Simulation summary

According to r2SCAN, Mo at the W(001)/TiN(001) coincidence interface (most stable site, solute coverage 1 atom per 0.80 nm², 8:9 coincidence cell, 45° rotation, TiN strained -0.2% and -0.2%) (remark: an idealized interface, with no sites tried inside the TiN) has a distance from the Mo solute to the nearest N atom of 2.20 Å, a distance from the Mo solute to the nearest W atom of 2.53 Å, a distance from the Mo solute to the nearest Ti atom of 2.55 Å, a Mo solute charge from Bader analysis of 0.13 e, a Hirshfeld magnetic moment of the Mo solute of 0.00 μ_B and a volume of the Voronoi polyhedron around the Mo solute of 16.3 Å³.